First-principles data

diamond cubic silicon, pair made of a substitutional Sn atom and N at an interstitial site (Sn_Si–N_i), charge state 0, Cs symmetry by RPBE at r²SCAN's lattice -> mean distance from N to 3 Si neighbours (for the defect's N, 64-site cell, one k-point) 1.755 Å